Crystal	Space group	Functional	Result
Rb2InBiBr5Cl	P1	HLE16	hole mass (harmonic mean over directions) 0.426 m_e
Mg1 Ni1 O4 Zn2	Cmmm, orthorhombic	PBEsol	hole mass (harmonic mean over directions) 1.888 m_e; shear modulus (Hill average) 84.83 GPa; Young's modulus (Hill average) 220.9 GPa; highest zone-centre vibration of the computed cell 527.4 cm⁻¹; largest spin moment on one atom 1.571 μB; energy of mixing from Mg3NiO4 and Zn3NiO4 in the Cmmm structure 2.976 meV/atom